Calculated properties

1. rhombohedral Al2O3(01-12) on trigonal SiO2(10-11), fit 2: r²SCAN+rVV10 with HSE06 band edges band offset VBM(Al2O3) − VBM(SiO2) 0.903 eV, band offset CBM(Al2O3) − CBM(SiO2) 1.24 eV
2. TaSi3 on amorphous HfO2: r²SCAN (remark: a learned potential made the glass) work function Φ of the detached electrode 4.57 eV, rigid work of separation 1.81 J m-2
3. P63/mmc Mg(0001) on P63cm YInO3(11-20): r²SCAN+rVV10 (remark: this method failed a lab check: work of separation) work of separation (WoS) 1.53 J m-2
4. Pnma Sr3SiO(100) on F-43m AlAs(110): r²SCAN+rVV10 with HSE06 band edges band offset VBM(Sr3SiO) − VBM(AlAs) 1.57 eV, band offset CBM(Sr3SiO) − CBM(AlAs) 0.273 eV
5. HfO2(010) [Pbca] on cubic ZrO2(110), fit 2: r²SCAN+rVV10 with HSE06 band edges band offset VBM(HfO2) − VBM(ZrO2) 0.115 eV, band offset CBM(HfO2) − CBM(ZrO2) 1.13 eV
6. cubic Pt(100) on top of orthorhombic SrHfO3(010): r²SCAN+rVV10 (remark: this method failed a lab check: work of separation) work of separation (WoS) 2.01 J m-2
7. RuAl(110) contact to 1L Bi2Te3: r²SCAN+rVV10 (remark: the sheet didn't stay whole) unrelaxed W_sep 2.08 J m-2, interface distance d 2.36 angstrom, work function Φ of the contact 4.78 eV, vacuum-level shift ΔE_vac upon sheet adsorption -0.0466 eV
8. Zn2SrO3 (Cmc21, No. 36): r²SCAN density 5.21 g/cm3, energy relative to competing phases 23 meV/atom, crystal binding energy relative to isolated atoms 4.28 eV per atom
9. C2/m TiO(201) on Imma MgB7(010): r²SCAN+rVV10 closest atomic contact across the interface 2.02 angstrom, interface dipole potential step ΔV -0.0330 eV
10. Pa-3 ZnSe2(100) on Fd-3m Ge(100): r²SCAN+rVV10 work of separation (WoS) 1.27 J m-2, closest atomic contact across the interface 2.33 angstrom, interface dipole potential step ΔV 0.482 eV
11. hexagonal MoTe2(0001) on top of monoclinic MnPS3(001): r²SCAN+rVV10 work of separation (WoS) 0.299 J m-2, closest atomic contact across the interface 3.88 angstrom, interface dipole potential step ΔV 0.103 eV
12. InP0.5As0.5/AlSb0.625P0.375 heterojunction (substrate: InP(001)): HSE06 + spin-orbit coupling band offset CBM(AlP0.375Sb0.625) − CBM(InAs0.5P0.5) 0.704 eV, band offset VBM(InAs0.5P0.5) − VBM(AlP0.375Sb0.625) -0.155 eV, calculated E_g(InP0.5As0.5) 0.834 eV, calculated E_g(AlSb0.625P0.375) 1.38 eV
13. trigonal BaMg2Sb2(0001) on tetragonal AlInAs2(100) [zincblende (110)]: r²SCAN+rVV10 with HSE06 band edges band offset VBM(BaMg2Sb2) − VBM(AlInAs2) 0.305 eV, band offset CBM(BaMg2Sb2) − CBM(AlInAs2) 0.0734 eV
14. Pm-3m ZrRu(100) on Fm-3m CaS(100): r²SCAN+rVV10 closest atomic contact across the interface 2.42 angstrom, interface dipole potential step ΔV 1.32 eV
15. Ga0.75Al0.25As/Ga0.8125In0.1875P heterojunction (substrate: Ga0.8125In0.1875P(001)): HSE06 + spin-orbit coupling band offset CBM(In0.1875Ga0.8125P) − CBM(Al0.25Ga0.75As) 0.0153 eV, band offset VBM(Al0.25Ga0.75As) − VBM(In0.1875Ga0.8125P) 0.469 eV, calculated E_g(Ga0.75Al0.25As) 1.72 eV, calculated E_g(Ga0.8125In0.1875P) 2.20 eV
16. cubic KF(100) on top of cubic C(100), fit 3: r²SCAN+rVV10 work of separation (WoS) 0.272 J m-2, closest atomic contact across the interface 3.13 angstrom, interface dipole potential step ΔV -0.471 eV